[r2SCAN] AgCuPdSn (space group F-43m, #216): density of states within about 0.2 eV of the Fermi level = 0.297 states/eV per atom, mean Fermi velocity = 11.26 10⁵ m/s
[PBE+D3] InGa2P3 (space group I-4m2), +1.5% biaxial strain in the (110) plane: calculated band gap = 1.2 eV
[MACE-MPA-0 (machine-learned potential)] V6PtPd (space group Pm-3), -1.5% biaxial strain in the (001) plane: volume = 14 Å³/atom
[GW (G0W0@PBE)] 1T-SnS2, -1.2% (0001) biaxial strain: calculated band gap = 2.2 eV; vs experimental value: unstrained SnS2 (P-3m1): band gap 2.31 eV
[PBEsol] Ti6C5N (space group P-3m1): formation energy = -1.1 eV/atom
[HSE06@PBE] 3C-SiC, +0.5% (001) biaxial strain: calculated smallest direct gap = 5.746 eV; vs experimental value: unstrained SiC (cubic, F-43m): smallest direct gap 6.0 eV (300 K)
[MACE-MPA-0 (machine-learned potential)] Mg2ZnO3 (space group P-3m1), -2.4% biaxial strain in the (0001) plane: volume = 9 Å³/atom
[PBE] NbRu (space group P4/mmm, #123) (remark: doubtful: it includes the strain energy of another functional's geometry): energy relative to the CsCl type structure = -25.85 meV/atom
[PET-OMAD-S (machine-learned potential)] Al2NP (space group R3m, #160): elastic constant C44 = 52.72 GPa
[rev-vdW-DF2] GaBN2 (space group Pmm2): volume = 12 Å³/atom
[r2SCAN] MnPtGa (space group F-43m, #216), fixed MnPtSb cell: density of states within about 0.2 eV of the Fermi level = 0.622 states/eV per atom, mean Fermi velocity = 5.701 10⁵ m/s, spin polarisation near the Fermi level = -34.35 %, largest spin moment on one atom = 4.241 μB
[PET-OMat-S (machine-learned potential)] Mo2SbTe3 (space group P3m1, #156) (remark: doubtful: it includes the strain energy of another functional's geometry): formation energy = 0.2 eV/atom